First-principles data

Compound & Symmetry & System & Method & Remark & E_form [eV] \\
\hline
trigonal Pt2SSe5Ta & P3m1 & neutral vacant Pt site (next to 3 S and 3 Se), 36-atom cell, chemical potentials of the pure elements & r2SCAN+D3(BJ) & - & 4.13 \\
trigonal AsGa4In2N5 & P3 & neutral In interstitial, 36-atom cell, chemical potentials of the pure elements & HSE & doubtful: it includes the strain energy of another functional's geometry & 8.10 \\
cubic RuIr7 intermetallic & Fm-3m & neutral vacant Ir site (next to 12 Ir), 32-site supercell, μ_Ir at the Ir-rich limit & optB86b-vdW & doubtful: it includes the strain energy of another functional's geometry & 1.85 \\
rhombohedral yttrium scandium antimonide Y5Sc3Sb8 & R-3m & neutral vacant Sb site (next to 2 Sc and 4 Y), 32-atom cell, chemical potentials of the pure elements & rev-vdW-DF2 & doubtful: it includes the strain energy of another functional's geometry & 3.23 \\
orthorhombic Ti5NbRu6 intermetallic & Immm & neutral N in an interstitial position, 24-atom cell, chemical potentials of the pure elements & r²SCAN & - & -0.39 \\
NaUO4 & R-3m & neutral O vacancy (4-fold site), 24-atom cell, from the pure elements & HSE & doubtful: it includes the strain energy of another functional's geometry & -1.60 \\
rhombohedral lithium barium niobium oxide LiBa5Nb4O15 & R-3m & neutral vacant Ba site (site 1 of 3), 25-atom cell, chemical potentials of the pure elements & LDA & doubtful: it includes the strain energy of another functional's geometry & 7.29 \\
trigonal As2BGa & P3m1 & neutral B-on-As antisite defect (site 2 of 6), 48-atom cell, chemical potentials of the pure elements & PET-OMat-S (machine-learned potential) & - & 2.41 \\
orthorhombic B6CLi & Amm2 & neutral vacant B site (site 2 of 5), 64-atom cell, chemical potentials of the pure elements & r²SCAN & - & 5.44 \\
PtAgCu3 & I4mm & neutral Pt-on-Cu antisite (next to 9 Cu and 4 Pt), 25-atom cell, from the pure elements & GGA-PBEsol & - & 0.02 \\
wolframite-type FeNbO4 & - & neutral Nb interstitial, 24-atom cell, chemical potentials of the pure elements & r²SCAN & doubtful: a label or description may not fit the structure that was computed & -1.43 \\
MgZnBi intermetallic & - & neutral Mg-on-Bi antisite defect in a sheet, 24-atom cell, chemical potentials of the pure elements & LDA & doubtful: it includes the strain energy of another functional's geometry & 0.90 \\
monoclinic tungsten titanium oxide WTi3O8 & P2/m & neutral vacant Ti site (site 2 of 2), 24-atom cell, chemical potentials of the pure elements & r²SCAN & doubtful & 6.46 \\
RuRh2 & P-3m1 & neutral Ru vacancy, 27-atom cell, Ru-rich & GGA-PBEsol & - & 2.29 \\
MgLa2Ge2 & P4/mbm & neutral Mg vacancy, 30-atom cell, from the pure elements & LDA & doubtful: it includes the strain energy of another functional's geometry & 1.88 \\
tetragonal Sr3ScIn12 intermetallic & P4/mmm & neutral Sc-on-Sr antisite defect (site 2 of 2), 32-atom cell, chemical potentials of the pure elements & r²SCAN & - & 0.18 \\
monoclinic Ge3SnTe4 & Pm & neutral vacant Sn site, 32-atom cell, chemical potentials of the pure elements & HSE & doubtful: it includes the strain energy of another functional's geometry & 0.84 \\
tetragonal magnesium cadmium zinc sulfide Mg6CdZnS8 & P4/mmm & neutral Cd-on-Mg antisite defect (site 1 of 3), 32-atom cell, chemical potentials of the pure elements & GGA-PBEsol & - & 1.99 \\
tetragonal tin silicide SnSi9 & I-4 & neutral vacant Si site (site 2 of 3), 30-site supercell, μ_Sn at the Sn-rich limit & MACE-MPA-0 (machine-learned potential) & - & 2.16 \\
orthorhombic Al3Hf2NiRh2Ti & Amm2 & neutral vacant Rh site, 27-atom cell, chemical potentials of the pure elements & r2SCAN+SOC & doubtful: it includes the strain energy of another functional's geometry & 3.25 \\
Pt2BiSb & P-6m2 & neutral Bi-on-Sb antisite, 32-atom cell, from the pure elements & HSE & doubtful: it includes the strain energy of another functional's geometry & 0.16 \\
tetragonal TiRh2Pd intermetallic & P4/mmm & neutral vacant Ti site, 32-atom cell, chemical potentials of the pure elements & GAM & - & 4.31 \\
monoclinic Ti3NbCo8 intermetallic & Cm & neutral vacant Ti site (next to 12 Co, 3 Nb and 1 Ti), 36-atom cell, chemical potentials of the pure elements & r²SCAN & - & 2.67 \\
HfTa4VC4 & R-3m & neutral V vacancy, 40-atom cell, from the pure elements & r²SCAN & - & 4.80 \\